HSE06 predicts that lead indium telluride (Pb3InTe4) (Fm-3m) has a computed least direct gap of 0.46 eV.

r²SCAN predicts that tantalum technetium silicide (TaTcSi) (P-62m) has a net moment of 0.00 μB per atom.

r²SCAN predicts that YAlSi2O4N2 (C2/c) has an energy of formation of -2.69 eV per atom.

HSE06 predicts that Tl3InTeSe3 (Cm) has a computed least direct gap of 1.04 eV.

r²SCAN predicts that Li7I6Br (R3) has an energy of formation of -1.44 eV per atom.

PBEsol predicts that an intermetallic Ag3Cd3In(0 0 1) slab (Ama2) has a surface energy of 0.70 J/m².

r²SCAN gives an intermetallic Zr5Cu4(1 0 3) slab (I4/mmm) a surface energy of 1.95 J/m².

r2SCAN+D4 with the gap of HSE06 gives lithium silver sulfide (LiAgS) (R-3m) a shortest wavelength at which a waveguide's dispersion is anomalous of 1024 nm.

HSE06 predicts that YZr2Co2NiSb3 (Imm2) has a computed least direct gap of 1.55 eV.

the Boltzmann equation for a metal (on r2SCAN's electron-phonon coupling, with PBEsol's spin-orbit correction) gives lutetium gallium silicide (Lu2GaSi) (Amm2) (spin-orbit: if heavy) a phonon-limited resistivity at 300 K in r2SCAN, with any correction for spin-orbit coupling of 26.65 μΩ cm, a phonon-limited resistivity at 300 K along the best direction of 13.88 μΩ cm, a ratio of the highest to the lowest resistivity by direction of 5.80, a mean free path of electrons at 300 K in r2SCAN, with any correction for spin-orbit coupling of 6.8 nm, a Drude lifetime of the electrons at 300 K in r2SCAN, with any correction for spin-orbit coupling of 12.5 fs and a resistivity at 300 K of a square wire 8 nm wide in r2SCAN, with any correction for spin-orbit coupling of 19.1 μΩ cm.

r2SCAN+rVV10 gives B8AsP (R3m) a volume of 9.7 Å³ per atom.

HSE06, with r2SCAN's spin-orbit correction predicts that CdZn5Se3S3 (Pmc21) has a computed band gap in the photodiode of 2.47 eV.

r2SCAN+rVV10 gives magnesium zinc sulfide (MgZn2S3) (I-4m2) a shear modulus of 29 GPa and a Young's modulus of 76 GPa.

r²SCAN gives HfTi3 (P6/mmm) a density of 7.16 g/cm³, a cohesive energy of 5.11 eV/atom and a states at Fermi level of 0.613 per eV per atom.

r2SCAN+rVV10 gives the (11-23) surface of Pb3Bi3InTe8 (R-3m) a surface energy of 0.31 J/m².

AMSET (on r2SCAN's bands) gives copper magnesium aluminum telluride (CuMg2AlTe4) (I-4) (wavelength: 355, thickness: 2000, diameter: 80, bias: 5, gap: HSE06, bands: semilocal) a mobility of electrons in the photodiode of 417.1 cm²/(V s) and a mobility of holes in the photodiode of 51.7 cm²/(V s).

r2SCAN+rVV10 gives Sr2RuC18H18Br4Cl2 (P-1) a net moment of 0.00 μB per atom.

r2SCAN, with independent particles gives ruthenium niobium oxide (Ru4Nb10O7) (P4/mmm) a film's extinction coefficient k at 365 nm of 2.94 and a film's refractive index n at 365 nm of 2.81.

HSE06 predicts that ordered ZnTe0.5S0.5 (I-42d) has a net moment of 0.00 μB per atom.

r²SCAN predicts that Ba2Ni2Cu (P63mc) has a product of λ and the phonons' mean square energy of 30 meV² and a logarithmic mean energy of the phonons that couple in r2SCAN, with any correction for spin-orbit coupling of 7.0 meV.

r2SCAN+rVV10 predicts that calcium yttrium telluride (Ca5Y2Te7) (I4/mmm) has a bulk modulus of 48 GPa.

r2SCAN+rVV10 predicts that barium nitride (Ba3N) (P63/mcm) has a net moment of 0.00 μB per atom.

r²SCAN predicts that Ti3NbC2N2 (P4/mmm) (spin-orbit: if heavy) has a logarithmic mean energy of the phonons that couple of 32.1 meV, a London penetration depth without defects in r2SCAN, with any correction for spin-orbit coupling of 40 nm, a coherence length without defects in r2SCAN, with any correction for spin-orbit coupling of 66 nm, a spread of the superconducting gap over the Fermi surface in r2SCAN, with any correction for spin-orbit coupling of 46 % and a product of λ and the phonons' mean square energy in r2SCAN, with any correction for spin-orbit coupling of 1247 meV².

r²SCAN gives ZrNb8 (R-3) a volume of 18.5 Å³ per atom.